Calculated properties

Within PBEsol, Pt at the Cu(111)‖3C-SiC(111) coincidence interface, SiC being Si-terminated (solute coverage 1 atom per 0.72 nm², 13:9 coincidence cell, 13.9° rotation, SiC strained -1.4% and -1.4%) (remark: the same calculation in r2SCAN missed its lab check; an idealized interface, with no sites tried inside the SiC; the conductor would break within itself first; includes a transfer of charge that parted faces wouldn't have) is found to have a Rice-Wang strengthening energy per solute atom (positive = strengthening, negative = embrittling), solute remaining on the SiC surface of -0.39 eV.

the Si–N bond-breaking reaction of the SiCN model cluster Si(CH3)3-NHSiH3 with HF and H3PO4 in water (direct reaction with 1 M pre-associated etchant without forming an adduct, 3 extra explicit solvent waters) was studied in ωB97M-V/C-PCM//B3LYP-D4 (remark: this method missed its lab check), where its free energy of the pre-reaction complex with respect to the isolated reactants at 25 °C equals 9.1 kJ mol⁻¹, its G(TS) − G(separated reactants) at 25 °C for forming Si-F, breaking Si-N and transferring H equals 51.4 kJ mol⁻¹ and its product-complex free energy at 25 °C, referenced to the free reactants equals -36.9 kJ mol⁻¹.

Within DD-PBE0, an O vacancy in amorphous Ga-Zn oxide (Ga:Zn = 5:1) (Fermi level at the conduction band minimum, against ½O2) (remark: a learned potential made the glass; not checked against measurements) is found to have a σ(E_f) at the most stable site across samples, q = +2 of 0.21 eV.

An ordered monolayer of the silanetriol C7H10O3Si (O-H* + R-Si(OH)3 → O-Si(OH)2R* + H2O, R = benzyl) on (0001) face of 4H-SiC fully covered with OH, one on each surface Si atom (Γ = 3.49 molecules nm⁻², 2/cell) was studied in rev-vdW-DF2 (remark: this kind of calculation missed its lab check; on the hexagonally stacked one of this polytype's two terraces; such changes were mostly too negative; the silanes aren't cross-linked; the uncoated slab has two close forms, which differ in work function), where its Φ_coated − Φ_uncoated (step in E_vac at zero band bending) equals 0.65 eV.

Within G0W0@ωB97X-D3(BJ)//ωB97X-D3(BJ), gaseous W(tBu)Cl5 (name: (tert-butyl)pentachlorotungsten) (remark: not checked against measurements) is found to have an EB of occupied level 25 (numbered from the HOMO, degenerate levels grouped) of 25.9 eV.

Within r2SCAN on HSE06 geometries, Al-site La paired with Al-site Hf (LaAl–HfAl) in alpha-Al2O3 (R-3c) (charge +2, spin 1/2, about C1 symmetry, nucleus: Al with 6 O at 1.78 to 2.03 Å, 1.97 Å from the atom with the most spin) is found to have an e²qQ/h of ²⁷Al of 5.15 MHz and a site spin magnetisation (Voronoi-cell integration) of -0.006 electrons.

the aqueous conversion of [Sc(C6H5O7)(H2O)4] (capped octahedral, singlet, ligand bound by 1 alcohol O and 2 carboxyl O, protonated at carboxyl O) to [Sc(C6H5O7)(H2O)4] (capped trigonal prismatic, singlet, ligand bound by 1 alcohol O and 2 carboxyl O, protonated at carboxyl O) (ligand, in any protonation state: citrate) was studied in ωB97M-V/SMD//B3LYP-D4 with 12 explicit outer waters and a learned potential's vibrations (remark: not checked against measurements; unsure by about 10 kJ/mol), where its standard-state Gibbs free energy change (25 °C) equals 37.0 kJ mol⁻¹.

Within r2SCAN, an In atom (with a share of the trapped electrons; neighbours O at 2.09, 2.10, 2.22 and 2.26 Å; nearest metal Ga at 2.68 Å; 2.65 Å from the defect) at interstitial H (charge -1; as a hydroxyl; nearest metals Ga at 2.4 Å, Zn at 2.4 Å, In at 2.7 Å, Ga at 3.0 Å and Ga at 3.0 Å) in amorphous indium gallium zinc oxide with an atomic ratio of In:Ga:Zn = 1:3:2 (remark: a learned potential made the glass; metals trap two of the electrons, and in HSE06 such forms are almost never as stable as charge +1) is found to have a change in s-orbital occupation in the atomic sphere relative to the same atom in the defect-free structure of 0.07.

the aqueous oxidation of the Si-H bond of SiH3-H by peracetic acid with HF (one-step oxidation by 1 molar preassociated etchant with 3 added explicit waters) was studied in ωB97M-V/C-PCM//B3LYP-D4 (remark: this method missed its lab check; the change with temperature is unreliable), where its decadic logarithm of the Eyring–Polanyi rate per bond in s⁻¹ at 80 °C with the pre-formed etchant complex at 1 mol dm⁻³ equals -10.7.

B-site vanadium in cubic BN (charge 0, spin 1, about Td symmetry, nucleus: V with 4 N at 1.83 Å, part of the defect and with the most spin) was studied in PBEsol on HSE06 geometries (remark: transition-metal guests' couplings missed their lab check; the orbital term is left out, and may be large), where its ⁵¹V anisotropic hyperfine coupling constant b (A∥ = A_iso + 2b) equals 0.00 MHz.

The recoil ejection of CuBr from the surface of copper (111) (clean starting surface, added bromine coverage 6.1 nm⁻²) (kick along the outward normal to the group CuBr as a whole with ligands that it shared with its neighbours, which has 9 Cu-Cu and 2 Br-Cu bonds to the surface and whose Cu lies 2.03 Å below the highest atom, 0.66 nm² cell at 0 K) was studied in RPBE on r2SCAN geometries (remark: the same calculation in r2SCAN missed its lab check on differences between elements' cohesive energies), where its unrelaxed removal energy of neutral CuBr (all atoms fixed) equals 3.04 eV.

HfHCl3 + BH3 → HfH2Cl2 + BH2Cl (gas-phase ligand exchange) was studied in ωB97M-V//ωB97X-D3(BJ) (remark: not checked against measurements), where its H(products) − H(reactants) at 298 K equals 109.2 kJ mol⁻¹, its molar Gibbs energy change on reaction at 100 °C and a pressure of 1 bar equals 101.8 kJ mol⁻¹, its molar Gibbs energy change on reaction at 200 °C and a pressure of 1 bar equals 99.5 kJ mol⁻¹, its molar Gibbs energy change on reaction at 300 °C and a pressure of 1 bar equals 97.1 kJ mol⁻¹ and its molar Gibbs energy change on reaction at 400 °C and a pressure of 1 bar equals 94.6 kJ mol⁻¹.

Within r2SCAN+rVV10, 4-atom Re cluster on the Ag(111) surface (non-reacted adsorption configuration) (remark: this method missed its lab check) is found to have an E(heaped or upright) − E(flat-lying) of 0.93 eV.

an Al vacancy near the interface of Si3N4 on the polar faces of Al0.25Ga0.75N (5.8 Å into the Al0.25Ga0.75N from interface 1, the metal face, (0001), of Al0.25Ga0.75N against Si3N4, at a site bonded to 4 N) was studied in r2SCAN (remark: one site in one model; a broken-symmetry spin state; the same calculation in HSE06 missed its lab check), where its effective U for charge state 0 equals 1.72 eV.

An O atom (bonded to 2 In and 1 Ga; 2.39 Å from the defect) at an O vacancy holding one H (charge -1; as H on metal; the missing O was bonded to 3 In and 1 Ga; nearest metals Ga at 1.5 Å, In at 2.4 Å, In at 2.4 Å, In at 2.5 Å and Ga at 3.6 Å) in amorphous In-Ga mixed oxide with a molar In-to-Ga ratio of 1:1 was studied in r2SCAN (remark: such values missed their lab check; a learned potential made the glass; it may ionize in a larger cell; metals trap two of the electrons, and in HSE06 such forms are almost never as stable as charge +1), where its ¹⁷O quadrupole coupling C_Q (eQV_zz/h) equals 5.47 MHz and its asymmetry ηQ of the quadrupole coupling tensor equals 0.65.

A Si atom (in C3H9Si; bonded to 3 C, and to O of the surface) of the adsorbed product of the step SiMe3(NMe2) → SiMe3* + NMe2* on fully dehydroxylated α-quartz SiO2(0001) face with surface siloxane bridges (θ = 0.70 nm⁻²) was studied in r2SCAN ΔSCF on r2SCAN+rVV10 geometries (remark: its lab check passed, but had no case like this; the product may have lower forms), where its Si 2p3/2 binding energy (referenced to the vacuum level of the adsorbate-free surface, calibrated to one measured line) equals 106.47 eV, its XPS chemical shift of Si 2p3/2 from the substrate component equals -2.52 eV, its Si 2p3/2 initial-state shift vs. the substrate line equals -2.28 eV and its screening component of the substrate-referenced silicon 2p3/2 binding-energy shift equals -0.24 eV.

One impact of a neutral 35 eV Ar atom on clean Si(100) (p(2×2), buckled dimers) (normally incident on a substrate at 0 K, aimed 0.1 Å off the outermost silicon atom, along a line 0.10 Å from top-layer silicon and 1.82 Å from silicon 1.4 Å beneath the top) was studied in PBEsol on r2SCAN geometries (remark: not checked against measurements; the slab is thin for this impact; not converged with the k-mesh; one trajectory, not a mean), where its lasting change in total energy on going from the undisturbed target and free incident particle to the relaxed target plus any departed particles at rest equals 4.32 eV.

Within rev-vdW-DF2, an ordered monolayer of the phosphonic acid C8H19O3P (R-PO(OH)2 → RPO3H* + H*, R = octyl, H* on a surface anion) on clean monoclinic ZrO2(001) (Γ = 3.73 molecules nm⁻², 1/cell) (remark: this kind of calculation missed its lab check) is found to have a height of the monolayer's topmost atom above that of the uncoated surface, excluding hydrogen atoms of 8.8 Å.

Within HISS, the H interstitial near the amorphous HfO2/monolayer MoS2 interface (0.4 Å deep on the ML MoS2 side of interface 2, +1 charge state bonded to 1 O, -1 charge state bonded to 1 Hf) (remark: one site in one model; shallow levels aren't counted) is found to have a charge state of lowest formation energy for EF from Ev to Ec of monolayer MoS2 of 1 e.

A Cl atom (bonded to Mo, and to 2 Co of the surface; one of 2 alike) of intact adsorbed MoOCl4 on uncovered (0001) face of cobalt (θ = 1.19 nm⁻²) was studied in PBEsol ΔSCF on r2SCAN+rVV10 geometries (remark: not checked against measurements; at best metastable, as a reacted form is lower), where its ΔBE(Cl 2p3/2) vs. Cl bonded to Mo in MoOCl4(g) (adsorbate-free surface work function Φ added) equals -1.83 eV.

one Br atom on suspended graphene with a hexagonal hexavacancy whose 6 edge carbons are substituted with N was studied in HSE06-D3(BJ) on r2SCAN+rVV10 geometries (remark: r2SCAN+rVV10 missed the one such barrier measured; partly strain, at r2SCAN+rVV10's lattice constant), where its through-sheet diffusion barrier measured from the landing position equals 0.81 eV, its TS energy for crossing the sheet (free-atom reference) equals 0.38 eV, its ETS for penetration relative to ½ Br2 equals 1.53 eV and its transmission transition-state energy referenced to the adsorbed atom on the undefected layer equals 0.96 eV.

Within optB88-vdW on rev-vdW-DF2 geometries, an ordered monolayer of the alcohol C10H5F17O (R-OH → RO* + H*, R = 1H,1H,2H,2H-perfluorodecyl, H* on a surface anion) on uncoated wurtzite-phase ZnO (10-10) (Γ = 2.39 molecules nm⁻², 2/cell) (remark: this kind of calculation missed its lab check; such changes were mostly too negative; protons moved, so the layer isn't quite the equation's product) is found to have a Φ_coated − Φ_uncoated (step in E_vac at zero band bending) of 0.02 eV.

Within HSE06 ΔSCF on r2SCAN+rVV10 geometries, a surface Si atom (bonded to Cl and 2 Ge, and to N of the adsorbate; 1.9 Å below the adsorbate-free surface's top heavy atom) beside reacted NF3 (split into FN (on Ge and Si), F (on Si) and F (on Ge)) on Si0.5Ge0.5(100)-(2×1) slab whose dimer atoms each carry one Cl (θ = 0.82 nm⁻²) (remark: one random arrangement of the alloy; other products may be lower) is found to have a Si 2p3/2 binding energy (referenced to the vacuum level of the adsorbate-free surface, calibrated to one measured line) of 106.58 eV and a XPS chemical shift of Si 2p3/2 from the substrate component of 1.14 eV.

Within RPBE//r2SCAN+rVV10, TiO2-terminated tetragonal SrTiO3 (001), bare before modification, with 0.8 O/nm² substituted by 2 Br each (cell area 1.21 nm²) is found to have a vacuum potential energy step change from the unmodified surface, relative to the deep-slab potential of 0.88 eV.

An In vacancy paired with O-site F (VIn–FO) in bixbyite In2O3 (Ia-3) (In site with 6 O ligands, mean bond length 2.19 Å, net spin moment 1 μB when the charge is -1 and 0 μB when it is -2) was studied in DD-r2SCAN (remark: one charge is never the lowest (negative U)), where its double acceptor level (-/2-) above Ev equals 2.23 eV and its double acceptor level (-/2-) below Ec equals 1.29 eV.

Within rev-vdW-DF2 + harmonic transition-state theory, inward diffusion of Si at the ferromagnetic Ni(100) surface (1.8 Si atoms/nm², from the most stable surface site to the most stable site 2.15–4.3 Å below the surface) (remark: not checked against measurements; the saddle leads to a state with a displaced host atom) is found to have a common logarithm of the first-order rate constant (s⁻¹) at 200 °C of -22.8, a common logarithm of the first-order rate constant (s⁻¹) at 300 °C of -16.6 and a common logarithm of the first-order rate constant (s⁻¹) at 400 °C of -12.3.

A Zr vacancy (VZr) in zircon (ZrSiO4) (spin-polarized, total moment 0 μB at charge state 0 and 1 μB at charge state -1, not the lowest-energy structure but a metastable one at charge state -1) was studied in HISS (remark: a lower electronic state was found; one charge is never the lowest (negative U); such values missed their lab check), where its vertical emission energy for recombination of a conduction band electron with the defect in charge state 0 equals 0.58 eV and its vertical valence-band-to-defect transition energy, initial charge 0 equals 6.84 eV.

The band of the Ga-O stretch of OH bonded to Ga (the lower in wavenumber of 2 such; one mode per cell) at the reacting site before the step O-H* + O-AlMe2* → (O)2AlMe* + CH4 (earlier: AlMe3 monomer binds at O-H and loses Me as CH4) on a-InGaZnO4 with 6.9 surface OH sites per nm² (simulation cell of 1.2 nm²) was studied in PBEsol (remark: such values missed their lab check in r2SCAN+rVV10; one small patch, and a learned potential made the glass), where its harmonic frequency equals 592 cm^-1.

Within r2SCAN, an O atom (bonded to 1 In and 2 Ga; 3.16 Å from the defect) at an O vacancy (charge 0; the missing O was bonded to 1 In and 2 Ga; nearest metals In at 1.4 Å, Ga at 1.5 Å, Ga at 2.5 Å, In at 3.4 Å and Ga at 3.6 Å) in amorphous In-Ga mixed oxide with a molar In-to-Ga ratio of 1:5 (remark: not checked against measurements; a learned potential made the glass; with the core hole its sign may differ) is found to have an initial-state oxygen 1s core-electron binding energy minus its mean value in the film without defects of -0.01 eV and an initial-state oxygen 1s core-electron binding energy minus that of the same atom without the defect of -0.21 eV.

A Zn atom (bonded to 4 O at 1.96 to 2.15 Å) in amorphous Ga-Zn oxide (Ga:Zn = 1:5) (defect-free, quenched sample 7) was studied in HSE06 on r2SCAN geometries (remark: such values missed their lab check; a learned potential made the glass), where its ⁶⁷Zn quadrupolar coupling constant C_Q equals -15.9 MHz.

Within ωB97M-V/SMD//B3LYP-D4, Ti–O bond scission in Ti(OH)F2-OTi(OH)3, a molecular model of TiO2, via acidic hydrolysis with H3O⁺ in water (reactants plus 3 explicit H2O, etchant conc. 1 M, hydrolysis route) (remark: this method missed its lab check; the metal has fewer neighbors than in many solids, so may react far more easily than its film; the metal may hold too few waters; ωB97M-V's barriers on metals are below measured ones; forms with a further bridge, which can be much lower, were left out) is found to have a gas-phase electronic component of the free-energy barrier at 25 °C of 93.0 kJ mol⁻¹, a continuum solvation contribution to ΔG‡ at 25 °C of -31.7 kJ mol⁻¹, a zero-point energy contribution to the Gibbs free energy of activation at 25 °C of -11.6 kJ mol⁻¹, a finite-temperature enthalpy correction to the Gibbs free energy barrier (without ZPVE) at 25 °C of 0.8 kJ mol⁻¹ and a -TΔS term in the Gibbs free energy barrier at 25 °C of -3.6 kJ mol⁻¹.

Within HSE06 on r2SCAN geometries, an O atom (neighbours Zn at 1.93 Å (which has 4 O), In at 2.06 Å (5 O), In at 2.14 Å (6 O); 3.21 Å from the defect) at an O vacancy holding one H (charge +1; as H on metal; the missing O was bonded to 3 Zn; nearest metals Zn at 1.7 Å, Zn at 1.8 Å, Zn at 2.7 Å, Zn at 2.9 Å and Zn at 3.2 Å) in amorphous In-Zn mixed oxide with a molar In-to-Zn ratio of 1:2 (remark: such values missed their lab check; a learned potential made the glass) is found to have a ¹⁷O quadrupole coupling C_Q (eQV_zz/h) of 3.61 MHz and an asymmetry ηQ of the quadrupole coupling tensor of 0.56.